Simulation summary

With ωB97M-V/SMD//B3LYP-D4 with no outer waters, we obtain for the monocation [Ba(NH3)(OH)(H2O)6]⁺ in water solution (distorted square antiprismatic, singlet) an IAO charge on Ba of 1.84 e, an intrinsic atomic orbital charge on the ammonia ligand of 0.03 e, a ⟨q_IAO⟩ of the H₂O ligands of -0.03 e, a sum of IAO atomic charges over the OH ligand of -0.71 e and an IAO charge on the most positive H of 0.424 e.

With ωB97M-V/SMD//B3LYP-D4 with no outer waters, we obtain for aqueous [Ba(NO3)(H2O)8]⁺ (distorted capped square antiprismatic, singlet, ligand bound by 1 O; ligand, in any protonation state: nitrate) an IAO charge on Ba of 1.82 e, a sum of IAO partial charges over the atoms of the NO3 ligand of -0.89 e, a ⟨q_IAO⟩ of the H₂O ligands of 0.01 e and an IAO charge on the most positive H of 0.423 e.